{"formula": "chalcopyrite silver selenogallate", "lab value": "piezoelectric coefficient d14 9 pC/N (single crystal), piezoelectric coefficient d36 3.7 pC/N (single crystal)", "xc": "r²SCAN", "remark": "signs depend on the cell's orientation", "piezoelectric strain coefficient (d14) [pC/N]": 13.1, "piezoelectric strain coefficient (d36) [pC/N]": 0.0}
{"formula": "vanadium tungsten selenide (V3WSe8)", "sg": "Cm, no. 8", "xc": "r2SCAN+U+rVV10 and PBEsol+U", "remark": "signs depend on the cell's orientation", "piezoelectric strain coefficient (d31) [pC/N]": -0.1, "piezoelectric strain coefficient (d32) [pC/N]": -1.1, "piezoelectric strain coefficient (d33) [pC/N]": 6.5, "piezoelectric strain coefficient (d35) [pC/N]": -0.5}
{"formula": "RuSi4P4", "sg": "P1, no. 1", "xc": "r²SCAN", "remark": "signs depend on the cell's orientation", "piezoelectric strain coefficient (d31) [pC/N]": 0.0, "piezoelectric strain coefficient (d32) [pC/N]": -0.1, "piezoelectric strain coefficient (d33) [pC/N]": 0.4, "piezoelectric strain coefficient (d34) [pC/N]": 1.2, "piezoelectric strain coefficient (d35) [pC/N]": -0.8, "piezoelectric strain coefficient (d36) [pC/N]": 0.3}
{"formula": "Sr3Ga3SbSi2O14", "sg": "P321, no. 150", "xc": "r²SCAN", "remark": "signs depend on the cell's orientation", "piezoelectric strain coefficient (d11) [pC/N]": -4.7, "piezoelectric strain coefficient (d14) [pC/N]": 0.4}
{"formula": "TiRuTe", "sg": "F-43m", "xc": "r²SCAN", "remark": "signs depend on the cell's orientation", "piezoelectric strain coefficient (d14) [pC/N]": -26.3}
{"formula": "La3AsS6", "sg": "Cmc21, no. 36", "xc": "r2SCAN+rVV10 and r2SCAN", "remark": "signs depend on the cell's orientation", "piezoelectric strain coefficient (d15) [pC/N]": -3.7, "piezoelectric strain coefficient (d24) [pC/N]": 0.1, "piezoelectric strain coefficient (d31) [pC/N]": -1.7, "piezoelectric strain coefficient (d32) [pC/N]": -3.3, "piezoelectric strain coefficient (d33) [pC/N]": 12.0}
{"formula": "TeSe3O9", "sg": "Cc", "xc": "r²SCAN", "remark": "signs depend on the cell's orientation", "piezoelectric strain coefficient (d11) [pC/N]": -30.6, "piezoelectric strain coefficient (d12) [pC/N]": -12.0, "piezoelectric strain coefficient (d13) [pC/N]": 13.6, "piezoelectric strain coefficient (d15) [pC/N]": 7.2, "piezoelectric strain coefficient (d24) [pC/N]": 12.0, "piezoelectric strain coefficient (d26) [pC/N]": -22.4}
{"formula": "silver magnesium indium selenide (AgMgInSe3)", "sg": "Cm, no. 8", "xc": "r2SCAN+rVV10 and r2SCAN", "remark": "signs depend on the cell's orientation", "piezoelectric strain coefficient (d31) [pC/N]": -0.6, "piezoelectric strain coefficient (d32) [pC/N]": 5.1, "piezoelectric strain coefficient (d33) [pC/N]": -4.9, "piezoelectric strain coefficient (d35) [pC/N]": -6.1}